{"formula": "tetragonal Y₂Ag₃", "sg": "I4/mmm, #139", "xc": "r2SCAN", "electronic density of states near the Fermi level (within about 0.4 eV) [states/eV per atom]": 0.591, "max. Γ phonon freq. (computed cell) [1/cm]": 162.4}